First-principles data

When interstitial H at the 30° Shockley partial in Si (Fd-3m) (Burgers vector 1/6⟨112⟩, line along ⟨110⟩, glide plane (111), core structure: glide set, with its core atoms paired along the line, one defect per 15.4 Å of line) is calculated with r²SCAN, the dNN(H), bulk, q = +1 is 1.59 angstrom and the net charge on the hydrogen atom from Löwdin population analysis, for the bulk defect with total charge +1 is -0.11 e.

We ran ωB97M-V//r2SCAN+rVV10 on the F2/β-Si3N4(0001) adsorption system with site densities of 6.0 per nm² for NH2 and 6.0 per nm² for NH (coverage 0.67 per nm², reacted: split into NH2F (with NH2 from the surface, unbound) and F (on Si), 1 F-F bond opened) (remark: not checked against measurements) and found that its reactive adsorption energy from the gas (negative if exothermic) is -4.14 eV.